With DFT-HSE06, we obtain for Ta substituting for Mo in CsScMo2O8 (P-3m1) (1 in 6) (remark: doubtful: the cell's symmetry or starting geometry may have kept it from a lower structure) a theoretical largest energy gap near the Fermi level of 4.036 eV and a theoretical electronic gap between occupied and empty levels of 1.222 eV. Calculations on a neutral W-on-Co antisite (next to 8 Co, 2 Nb, 1 Ta and 1 W) in TaNbWCo9 (Amm2, no. 38) (24-atom cell, from the pure elements) with PET-OMat-S (machine-learned potential) yield a formation energy E_f of 1.36 eV. Calculations on a (101) surface slab of Nb2Pt (about 12 Å thick, with Hf for the outermost Nb) with DFT-PBEsol yield a work function φ of 4.05 eV. Calculations on W-site Er in tungsten trioxide (WO3) (P4/nmm, no. 129) (25% Er) with DFT-PBEsol yield a total spin moment m_s of the cell of 6 μ_B and a highest spin magnetic moment among all atomic sites of 3.111 μ_B. Calculations on Rh-site Ni (7-fold site) in Nb4Rh5As5 (C2, no. 5) (1 in 10) with r2SCAN+rVV10 yield a theoretical largest energy gap near the Fermi level of 1.007 eV and a theoretical electronic gap between occupied and empty levels of 0.000 eV. With PET-OMat-S (machine-learned potential), we obtain for a neutral Sc-on-Sr antisite (site 2 of 2) in Sr3ScIn12 (P4/mmm, no. 123) (32-atom cell, from the pure elements) a formation energy E_f of 0.23 eV. With HSEsol, we obtain for the Zn3S2Te (0 1 0) surface (Imm2, no. 44) (11.9 Å film) an electron affinity of 3.44 eV. Calculations on Ag3AuIn8 (P422) with DFT-r2SCAN (remark: doubtful) yield a mean density of states in a window of roughly ±0.4 eV centred on E_F of 0.335 states/eV per atom. Calculations on a neutral Cu vacancy (site 1 of 3) in Ti5Cu3Al2 (P3m1) (40-atom cell, from the pure elements) with DFT-PBEsol yield a formation energy E_f of 1.38 eV. With DFT-PBEsol, we obtain for the Mo2CSi (11-20) surface (P-6m2, no. 187) (8.9 Å film) a work function φ of 4.29 eV. With PET-OMat-S (machine-learned potential), we obtain for a neutral Ag-on-Ru antisite (next to 2 Co, 4 Nb and 6 Ru) in Nb3Ru5Co2Ag2 (Pm, no. 6) (24-atom cell, from the pure elements) a formation energy E_f of 1.26 eV. Calculations on Nb-site Rh in A15 Nb3Ir (1 in 24) with optB86b-vdW (remark: doubtful: it includes the strain energy of another functional's geometry) yield a substitution energy of 0.10 eV. With DFT-r2SCAN, we obtain for the VCo2Si3 (11-20) surface (R3m, no. 160) (5.6 Å film) a surface formation energy of 2.29 J m⁻². With DFT-PBEsol, we obtain for Sr3Ag11 (C2/m, no. 12) a lattice parameter a of 14.40 Å, a unit-cell edge length b of 9.768 Å and a unit-cell edge length c of 4.595 Å. Calculations on the TiVO4 (0 1 0) surface (P21/m, no. 11) (9.2 Å film) with DFT-r2SCAN yield a highest spin magnetic moment among all atomic sites of 0.815 μ_B. With DFT-HSE06, we obtain for Zr3TiO8 (Pm, no. 6) (remark: doubtful: the cell and its end members may not have kept one structure) an E_mix (ref. TiO2 and ZrO2, both Pnma) of 28.28 meV per atom. Calculations on BaAuO2 (R-3m, no. 166) with SevenNet-0 (machine-learned potential) (remark: doubtful: it relaxed to a cell whose proportions differ from the given one's by over 8%) yield a bulk modulus B of 38 GPa. Calculations on Bi2STeI2 (Pm, no. 6) with DFT (LDA) (remark: doubtful: it includes the strain energy of another functional's geometry) yield a formation enthalpy of -0.53 eV/atom. Calculations on Ga-site Mg in gallium niobate (GaNbO4) (I-4, no. 82) (1 in 4) with DFT-HSE06 yield a theoretical largest energy gap near the Fermi level of 5.931 eV, a theoretical electronic gap between occupied and empty levels of 0.234 eV, a total spin moment m_s of the cell of 1 μ_B and a highest spin magnetic moment among all atomic sites of 0.170 μ_B. With DFT-HSE06, we obtain for the BaY2S3 (10-10) surface (P-3m1, no. 164) (10.3 Å film) (remark: doubtful: it includes the strain energy of another functional's geometry) a surface formation energy of 1.15 J m⁻². Calculations on the LaCuNiGe2 (1 0 0) surface (P4/nmm, no. 129) (4.2 Å film) with DFT-r2SCAN yield a work function φ of 2.95 eV. Calculations on silver tricyanomethanide (AgC4N3) (Ima2, no. 46) with r2SCAN+D4 yield a harmonic average of the effective mass of holes over crystal directions of 2.100 m0. Calculations on CaZnS2 (Pmmn, no. 59) with optB88-vdW+U yield a CBM effective mass of 0.49 m0. With PET-OMAD-S (machine-learned potential), we obtain for Bi substituting for Te in Au3NbTe4 (P-43m) (1 in 16) a substitution energy of 0.84 eV.